First-principles data

potassium hexachloroniobate(IV) [P4/mnc], v(Nb)× defect, 36-atom cell, from the pure elements by BEEF-vdW (remark: doubtful: it includes the strain energy of another functional's geometry) → formation energy 5.1 eV
ZnB2CrO6 [R-3], neutral Zn vacancy, 40-atom cell, from the pure elements by DFT (PBEsol) → formation energy 4.0 eV
ordered MgIn₀.₅Al₁.₅O₄ [C2/m], v(O)× defect (next to 1 Al), 28-atom cell, from the pure elements by SCAN (remark: doubtful: it includes the strain energy of another functional's geometry) → formation energy 5.7 eV
Ag₄BaMg₂ [I4/mmm], v(Ba)× defect, 28-atom cell, from the pure elements by hybrid DFT (HSE06) (remark: doubtful: it includes the strain energy of another functional's geometry) → formation energy 2.3 eV
In4NP3 [Amm2], neutral In vacancy (next to 4 P), 32-atom cell, from the pure elements by TM (remark: doubtful: it includes the strain energy of another functional's geometry) → formation energy 1.6 eV
Rb2PdHg2Cl8 [C2/m], neutral Pd-on-Hg antisite, 26-atom cell, from the pure elements by DFT (r2SCAN) → formation energy 0.8 eV
As₄Ca₂CuPt₃ [P-4m2], v(As)× defect (site 1 of 3), 30-atom cell, from the pure elements by hybrid DFT (HSE06) (remark: doubtful: it includes the strain energy of another functional's geometry) → formation energy 0.8 eV
InPd₂Th₂ [P4/mbm], Th(Pd)× defect, 30-atom cell, from the pure elements by PET-MAD-S 1.6 (machine-learned potential) → formation energy 3.2 eV